{"formula": "BaMgBiH", "sg": "P3m1", "case": "(11-20) surface, 9.6 Å film", "xc": "MS-PBEl", "E_vac − E_VBM [eV]": 4.06}
{"formula": "monoclinic Cs2SrSn2Se4", "sg": "C2/m, No. 12", "xc": "PBEsol", "G_Hill [GPa]": 10.48, "modulus of elasticity (Hill average) [GPa]": 27.12, "Poisson's ratio (Hill)": 0.293, "longitudinal sound speed in the polycrystalline material [km s⁻¹]": 2.695, "shear sound speed (polycrystalline) [km s⁻¹]": 1.457}
{"formula": "Ni7GaP2", "sg": "I4/mmm", "case": "(100) surface, 5.4 Å film", "xc": "r2SCAN", "average distance from each atom to its closest neighbor [angstrom]": 2.239, "extent of the slab's atomic coordinates along the surface normal [angstrom]": 3.728, "minimum interatomic distance [angstrom]": 2.165}
{"formula": "triclinic ZnBi2F12", "sg": "P-1, No. 2", "case": "isolated sheet, thickness of 2 layers", "xc": "rVV10", "CBM depth below vacuum [eV]": 8.61}
{"formula": "tetragonal GaAl4P4As", "sg": "I-4, No. 82", "case": "Te dopant on a P site (TeP), site fraction 1/16", "xc": "LDA", "calculated largest energy gap near the Fermi level [eV]": 1.390, "calculated energy gap between occupied and unoccupied states [eV]": 0.000}
{"formula": "tetragonal V3RhAu", "sg": "I4mm, No. 107", "case": "Co dopant on a Rh site (Co_{Rh}), site fraction 1/5", "xc": "r2SCAN", "substitution energy E_sub [eV]": 1.03}
{"formula": "trigonal ZnRe2O8", "sg": "P-3m1, No. 164", "case": "isolated sheet, thickness of 2 layers", "xc": "r2SCAN+D3(BJ)", "E_vac − E_VBM [eV]": 9.18}
{"formula": "orthorhombic InAlAsSb", "sg": "Pmn21, No. 31", "xc": "HSE12", "calculated direct gap E_g,dir [eV]": 1.329}